Simulation summary

Calculations on VMn3Ga2C2 [P3m1] with optPBE-vdW yield a net spin moment of 0.7 μB/atom. With r2SCAN meta-GGA, we obtain for TiCrNiAl [F-43m] (+1.2% uniaxial strain along [001]) a net spin moment of 1.2 μB/atom. With PBEsol+U, we obtain for Sr2K2NiO2Se2 [I4/mmm] a net spin moment of 0.2 μB/atom. With r²SCAN+rVV10, we obtain for Co2Pd3Pt3 [Fmmm] a net spin moment of 0.8 μB/atom.